rev-vdW-DF2//r2SCAN+rVV10 run on YF₃(010), reaction Y* + 3 F* + 2 SiI4(g) → Y vacancy + YFI2(g) + 2 SiFI3(g) at a top Y atom (originally bonded to 8 F), surface area of 1.66 nm² per cell (remark: r2SCAN+rVV10 missed its lab check on which materials etch) finished: overall reaction energy, normalised to the number of atoms removed = 4.91 eV
HSE06 (relaxed in HSE06) run on O vacancy with one H inside, in amorphous InAlO (cation ratio In:Al = 2:1), E_F = CBM, chemical-potential references ½O₂, ½H₂ (remark: a learned potential made the glass; not checked against measurements; some of its traps are shallow in r2SCAN, and may ionise in a larger cell; at some sites another trap is over 1 eV lower) finished: standard deviation of the site-dependent formation energy for the charge state q = -1 = 0.76 eV